a-InGaO (In:Ga = 1:1), O atom (neighbours Ga at 1.83 Å (which has 4 O), Ga at 1.92 Å (3 O), In at 2.14 Å (4 O); 2.86 Å from the defect) at an O vacancy (charge +1; the missing O was bonded to 3 Ga; nearest metals Ga at 1.9 Å, Ga at 2.2 Å, Ga at 2.2 Å, Ga at 3.3 Å and In at 3.3 Å) by LAK on r2SCAN geometries (remark: not checked against measurements; a learned potential made the glass; it may ionize in a larger cell; this form is never the stable one in HSE06) → isotropic ¹⁷O hyperfine coupling -83.0 MHz, principal ¹⁷O hyperfine value (smallest in size) -76.0 MHz, principal ¹⁷O hyperfine value (middle in size) -76.0 MHz, principal ¹⁷O hyperfine value (largest in size) -98.0 MHz
amorphous InGaZnO4 (cooled at 270 K/ps), O atom (neighbours Ga at 1.86 Å (which has 4 O), Zn at 2.06 Å (5 O), Zn at 2.13 Å (4 O), Zn at 2.15 Å (4 O); 2.4 Å from the defect) at interstitial H (charge 0; as H on metal; nearest metals Zn at 1.7 Å, Zn at 1.7 Å, Zn at 2.6 Å, Zn at 2.7 Å and Zn at 3.0 Å) by HSE06 on r2SCAN geometries (remark: a learned potential made the glass; this form is never the stable one in HSE06) → isotropic ¹⁷O hyperfine coupling -36.2 MHz, principal ¹⁷O hyperfine value (smallest in size) -21.9 MHz, principal ¹⁷O hyperfine value (middle in size) -22.0 MHz, principal ¹⁷O hyperfine value (largest in size) -64.8 MHz
amorphous Ga-Zn oxide (Ga:Zn = 1:1), O atom (neighbours Ga at 1.83 Å (which has 3 O), Ga at 1.86 Å (4 O), Zn at 2.18 Å (4 O); 2.8 Å from the defect) at an O vacancy (charge +1; the missing O was bonded to 1 Ga and 2 Zn; nearest metals Zn at 1.7 Å, Ga at 1.9 Å, Zn at 2.1 Å, Ga at 3.1 Å and Ga at 3.4 Å) by LAK on r2SCAN geometries (remark: not checked against measurements; a learned potential made the glass; this form is never the stable one in HSE06) → isotropic ¹⁷O hyperfine coupling -39.5 MHz, principal ¹⁷O hyperfine value (smallest in size) -24.5 MHz, principal ¹⁷O hyperfine value (middle in size) -24.9 MHz, principal ¹⁷O hyperfine value (largest in size) -69.2 MHz
amorphous Ga-Zn oxide (Ga:Zn = 1:5), O atom (neighbours Ga at 1.84 Å (which has 3 O), Zn at 1.92 Å (3 O), Zn at 1.94 Å (4 O); 2.8 Å from the defect) at an O vacancy (charge +1; the missing O was bonded to 1 Ga and 3 Zn; nearest metals Ga at 1.8 Å, Zn at 2.3 Å, Zn at 2.3 Å, Zn at 2.4 Å and Zn at 3.5 Å) by HSE06 on r2SCAN geometries (remark: not checked against measurements; a learned potential made the glass; this form is never the stable one in HSE06) → isotropic ¹⁷O hyperfine coupling -46.6 MHz, principal ¹⁷O hyperfine value (smallest in size) -26.2 MHz, principal ¹⁷O hyperfine value (middle in size) -26.8 MHz, principal ¹⁷O hyperfine value (largest in size) -86.9 MHz
a-InGaZnO (In:Ga:Zn = 1:3:6), O atom (neighbours Ga at 1.94 Å (which has 5 O), Zn at 1.95 Å (3 O), Zn at 2.05 Å (5 O), In at 2.23 Å (6 O); 3.09 Å from the defect) at an O vacancy (charge +1; the missing O was bonded to 1 Ga and 3 Zn; nearest metals Zn at 1.8 Å, Zn at 2.1 Å, Zn at 2.3 Å, Ga at 2.7 Å and Zn at 2.9 Å) by LAK on r2SCAN geometries (remark: not checked against measurements; a learned potential made the glass; this form is never the stable one in HSE06) → isotropic ¹⁷O hyperfine coupling -40.1 MHz, principal ¹⁷O hyperfine value (smallest in size) -31.2 MHz, principal ¹⁷O hyperfine value (middle in size) -31.4 MHz, principal ¹⁷O hyperfine value (largest in size) -57.6 MHz
a-InZnO (In:Zn = 1:3), O atom (neighbours Zn at 1.97 Å (which has 4 O), Zn at 2.05 Å (4 O), In at 2.15 Å (4 O), In at 2.21 Å (6 O); 3.51 Å from the defect) at an O vacancy (charge +1; the missing O was bonded to 1 In and 3 Zn; nearest metals In at 1.9 Å, Zn at 2.0 Å, Zn at 2.1 Å, Zn at 2.3 Å and Zn at 3.4 Å) by LAK on r2SCAN geometries (remark: not checked against measurements; a learned potential made the glass; it may ionize in a larger cell; this form is never the stable one in HSE06) → isotropic ¹⁷O hyperfine coupling -30.2 MHz, principal ¹⁷O hyperfine value (smallest in size) -23.6 MHz, principal ¹⁷O hyperfine value (middle in size) -23.8 MHz, principal ¹⁷O hyperfine value (largest in size) -43.3 MHz
Ga2O3 in the amorphous state, O atom (neighbours Ga at 1.85 Å (which has 4 O), Ga at 1.85 Å (4 O), Ga at 2.05 Å (4 O); 2.84 Å from the defect) at an O vacancy (charge +1; the missing O was bonded to 3 Ga; nearest metals Ga at 1.8 Å, Ga at 1.9 Å, Ga at 2.6 Å, Ga at 3.1 Å and Ga at 3.5 Å) by r2SCAN (remark: not checked against measurements; a learned potential made the glass; this form is never the stable one in HSE06) → isotropic ¹⁷O hyperfine coupling -90.0 MHz, principal ¹⁷O hyperfine value (smallest in size) -80.0 MHz, principal ¹⁷O hyperfine value (middle in size) -80.0 MHz, principal ¹⁷O hyperfine value (largest in size) -111 MHz
amorphous In-Ga-Zn oxide (In:Ga:Zn = 1:1:4), O atom (neighbours Ga at 1.83 Å (which has 4 O), Ga at 1.85 Å (3 O), Zn at 1.97 Å (4 O); 2.92 Å from the defect) at an O vacancy (charge +1; the missing O was bonded to 1 In, 1 Ga and 2 Zn; nearest metals Ga at 1.8 Å, Zn at 2.0 Å, In at 2.5 Å, Zn at 2.6 Å and Ga at 3.2 Å) by r2SCAN (remark: not checked against measurements; a learned potential made the glass; this form is never the stable one in HSE06) → isotropic ¹⁷O hyperfine coupling -26.4 MHz, principal ¹⁷O hyperfine value (smallest in size) -14.7 MHz, principal ¹⁷O hyperfine value (middle in size) -14.9 MHz, principal ¹⁷O hyperfine value (largest in size) -49.6 MHz
a-InGaO (In:Ga = 1:5), O atom (neighbours Ga at 1.89 Å (which has 4 O), In at 2.20 Å (5 O), In at 2.27 Å (6 O), In at 2.34 Å (6 O); 3.32 Å from the defect) at an O vacancy holding one H (charge 0; as H on metal; the missing O was bonded to 1 In and 2 Ga; nearest metals Ga at 1.9 Å, In at 2.1 Å, Ga at 2.1 Å, Ga at 3.1 Å and Ga at 3.6 Å) by r2SCAN (remark: not checked against measurements; a learned potential made the glass; this form is never the stable one in HSE06) → isotropic ¹⁷O hyperfine coupling -58.4 MHz, principal ¹⁷O hyperfine value (smallest in size) -49.5 MHz, principal ¹⁷O hyperfine value (middle in size) -49.6 MHz, principal ¹⁷O hyperfine value (largest in size) -76.2 MHz
a-GaZnO (Ga:Zn = 2:1), O atom (neighbours Ga at 1.80 Å (which has 4 O), Zn at 1.90 Å (4 O), Ga at 1.98 Å (5 O); 2.53 Å from the defect) at an O vacancy (charge +1; the missing O was bonded to 3 Ga; nearest metals Ga at 1.5 Å, Ga at 2.0 Å, Ga at 2.9 Å, Zn at 3.4 Å and Ga at 3.5 Å) by HSE06 on r2SCAN geometries (remark: not checked against measurements; a learned potential made the glass; this form is never the stable one in HSE06) → isotropic ¹⁷O hyperfine coupling -25.3 MHz, principal ¹⁷O hyperfine value (smallest in size) -17.8 MHz, principal ¹⁷O hyperfine value (middle in size) -18.0 MHz, principal ¹⁷O hyperfine value (largest in size) -40.0 MHz
amorphous In-Ga-Zn oxide (In:Ga:Zn = 1:1:2), O atom (neighbours Zn at 1.82 Å (which has 3 O), Zn at 1.91 Å (4 O), In at 2.06 Å (5 O); 3.4 Å from the defect) at an O vacancy (charge +1; the missing O was bonded to 1 In and 3 Zn; nearest metals Zn at 1.9 Å, In at 1.9 Å, Zn at 2.3 Å, Zn at 2.5 Å and Zn at 3.5 Å) by r2SCAN (remark: not checked against measurements; a learned potential made the glass; this form is never the stable one in HSE06) → isotropic ¹⁷O hyperfine coupling -36.9 MHz, principal ¹⁷O hyperfine value (smallest in size) -21.0 MHz, principal ¹⁷O hyperfine value (middle in size) -21.3 MHz, principal ¹⁷O hyperfine value (largest in size) -68.3 MHz
amorphous In-Ga oxide (In:Ga = 1:2), O atom (neighbours Ga at 1.94 Å (which has 5 O), Ga at 2.10 Å (6 O), In at 2.25 Å (5 O), In at 2.28 Å (3 O); 2.38 Å from the defect) at an O vacancy holding one H (charge 0; as H on metal; the missing O was bonded to 2 In and 1 Ga; nearest metals Ga at 1.8 Å, In at 2.2 Å, In at 2.3 Å, Ga at 3.0 Å and Ga at 3.4 Å) by LAK on r2SCAN geometries (remark: not checked against measurements; a learned potential made the glass; this form is never the stable one in HSE06) → isotropic ¹⁷O hyperfine coupling -28.0 MHz, principal ¹⁷O hyperfine value (smallest in size) -19.8 MHz, principal ¹⁷O hyperfine value (middle in size) -20.5 MHz, principal ¹⁷O hyperfine value (largest in size) -43.7 MHz
a-InGaZnO (In:Ga:Zn = 3:1:2), O atom (neighbours Ga at 1.80 Å (which has 3 O), Zn at 1.98 Å (4 O), In at 2.13 Å (6 O); 2.23 Å from the defect) at an O vacancy (charge +1; the missing O was bonded to 2 In and 1 Ga; nearest metals Ga at 1.7 Å, In at 2.2 Å, In at 2.4 Å, Ga at 3.2 Å and Zn at 3.4 Å) by LAK on r2SCAN geometries (remark: not checked against measurements; a learned potential made the glass; it may ionize in a larger cell; this form is never the stable one in HSE06) → isotropic ¹⁷O hyperfine coupling -41.3 MHz, principal ¹⁷O hyperfine value (smallest in size) -30.0 MHz, principal ¹⁷O hyperfine value (middle in size) -30.2 MHz, principal ¹⁷O hyperfine value (largest in size) -63.7 MHz
a-InZnO (In:Zn = 2:1), O atom (neighbours Zn at 1.98 Å (which has 4 O), In at 2.08 Å (4 O), In at 2.11 Å (6 O), In at 2.57 Å (5 O); 2.68 Å from the defect) at an O vacancy holding two H (charge +1; as two H on metals; the missing O was bonded to 2 In and 2 Zn; nearest metals Zn at 2.1 Å, In at 2.3 Å, In at 2.5 Å, In at 3.0 Å and Zn at 3.3 Å) by HSE06 on r2SCAN geometries (remark: a learned potential made the glass; the structure isn't a minimum in HSE06; this form is never the stable one in HSE06) → isotropic ¹⁷O hyperfine coupling -5.1 MHz, principal ¹⁷O hyperfine value (smallest in size) 9.4 MHz, principal ¹⁷O hyperfine value (middle in size) 9.7 MHz, principal ¹⁷O hyperfine value (largest in size) -34.2 MHz
a-InGaZnO (In:Ga:Zn = 2:3:1), O atom (neighbours Ga at 1.82 Å (which has 3 O), In at 2.10 Å (6 O), In at 2.28 Å (5 O); 3.13 Å from the defect) at an O vacancy (charge +1; the missing O was bonded to 2 In and 1 Ga; nearest metals Ga at 1.6 Å, In at 2.5 Å, In at 2.6 Å, Zn at 2.9 Å and Ga at 2.9 Å) by r2SCAN (remark: not checked against measurements; a learned potential made the glass; this form is never the stable one in HSE06) → isotropic ¹⁷O hyperfine coupling -58.3 MHz, principal ¹⁷O hyperfine value (smallest in size) -44.8 MHz, principal ¹⁷O hyperfine value (middle in size) -45.2 MHz, principal ¹⁷O hyperfine value (largest in size) -84.9 MHz
a-GaZnO (Ga:Zn = 5:1), O atom (neighbours Ga at 1.84 Å (which has 3 O), Ga at 1.85 Å (4 O), Zn at 2.05 Å (5 O); 3.24 Å from the defect) at an O vacancy (charge +1; the missing O was bonded to 2 Ga and 1 Zn; nearest metals Ga at 1.8 Å, Zn at 2.0 Å, Ga at 2.7 Å, Ga at 3.2 Å and Ga at 3.7 Å) by r2SCAN (remark: not checked against measurements; a learned potential made the glass; this form is never the stable one in HSE06) → isotropic ¹⁷O hyperfine coupling -39.5 MHz, principal ¹⁷O hyperfine value (smallest in size) -30.2 MHz, principal ¹⁷O hyperfine value (middle in size) -30.7 MHz, principal ¹⁷O hyperfine value (largest in size) -57.6 MHz
a-InGaZnO (In:Ga:Zn = 1:4:1), O atom (neighbours Ga at 1.88 Å (which has 5 O), Ga at 1.89 Å (4 O), Ga at 1.90 Å (3 O); 2.93 Å from the defect) at an O vacancy (charge +1; the missing O was bonded to 1 In and 2 Ga; nearest metals Ga at 1.8 Å, Ga at 2.0 Å, In at 3.1 Å, Ga at 3.2 Å and Zn at 3.3 Å) by LAK on r2SCAN geometries (remark: not checked against measurements; a learned potential made the glass; this form is never the stable one in HSE06) → isotropic ¹⁷O hyperfine coupling -63.2 MHz, principal ¹⁷O hyperfine value (smallest in size) -55.0 MHz, principal ¹⁷O hyperfine value (middle in size) -55.1 MHz, principal ¹⁷O hyperfine value (largest in size) -79.4 MHz
amorphous In-Zn oxide (In:Zn = 1:1), O atom (neighbours Zn at 1.97 Å (which has 3 O), Zn at 2.03 Å (4 O), In at 2.13 Å (5 O), In at 2.22 Å (6 O); 2.93 Å from the defect) at an O vacancy (charge +1; the missing O was bonded to 1 In and 2 Zn; nearest metals Zn at 1.7 Å, Zn at 1.9 Å, In at 2.1 Å, Zn at 3.4 Å and Zn at 3.5 Å) by LAK on r2SCAN geometries (remark: not checked against measurements; a learned potential made the glass; this form is never the stable one in HSE06) → isotropic ¹⁷O hyperfine coupling -27.0 MHz, principal ¹⁷O hyperfine value (smallest in size) -19.2 MHz, principal ¹⁷O hyperfine value (middle in size) -19.4 MHz, principal ¹⁷O hyperfine value (largest in size) -42.2 MHz
a-InGaZnO (In:Ga:Zn = 1:3:2), O atom (neighbours Zn at 1.94 Å (which has 4 O), In at 2.07 Å (5 O), Zn at 2.07 Å (5 O), In at 2.12 Å (5 O); 2.98 Å from the defect) at an O vacancy (charge +1; the missing O was bonded to 1 In and 2 Zn; nearest metals In at 2.0 Å, Zn at 2.0 Å, Zn at 2.5 Å, In at 3.4 Å and In at 3.4 Å) by HSE06 on r2SCAN geometries (remark: not checked against measurements; a learned potential made the glass; this form is never the stable one in HSE06) → isotropic ¹⁷O hyperfine coupling -56.6 MHz, principal ¹⁷O hyperfine value (smallest in size) -46.1 MHz, principal ¹⁷O hyperfine value (middle in size) -46.2 MHz, principal ¹⁷O hyperfine value (largest in size) -77.5 MHz
amorphous In-Ga-Zn oxide (In:Ga:Zn = 1:2:1), O atom (neighbours Zn at 1.90 Å (which has 4 O), In at 2.15 Å (5 O), In at 2.16 Å (6 O); 5.32 Å from the defect) at an O vacancy holding one H (charge 0; as H on metal; the missing O was bonded to 1 In and 2 Ga; nearest metals Ga at 1.9 Å, Ga at 1.9 Å, Zn at 3.0 Å, Ga at 3.1 Å and Ga at 3.2 Å) by LAK on r2SCAN geometries (remark: not checked against measurements; a learned potential made the glass; this form is never the stable one in HSE06) → isotropic ¹⁷O hyperfine coupling -72.2 MHz, principal ¹⁷O hyperfine value (smallest in size) -62.8 MHz, principal ¹⁷O hyperfine value (middle in size) -62.9 MHz, principal ¹⁷O hyperfine value (largest in size) -90.9 MHz